Computed values

## P21/c MoO2(010) on P63/mmc GaS(0001)
r²SCAN+rVV10 results
remark: this method failed a lab check: work of separation
work of separation: 0.20 J/m²

## hexagonal NbAu₂(112̄0) on a zircon-type HfSiO₄(101) substrate
r²SCAN+rVV10 results
remark: this method failed a lab check: work of separation
work of separation: 1.61 J/m²

## Ru(0001) on In2O3(0001) (corundum structure)
r²SCAN+rVV10 results
remark: this method failed a lab check: a work of adhesion's change between two substrates
work of separation: 1.43 J/m²
work of adhesion (at most twice the metal's surface energy): 1.43 J/m²
contact angle: 124 degrees

## zircon-type HfSiO₄(100) on a zircon-type ZrSiO₄(100) substrate
r²SCAN+rVV10 results
work of separation: 2.67 J/m²
shortest distance across: 2.11 Å
interface dipole: 0.04 eV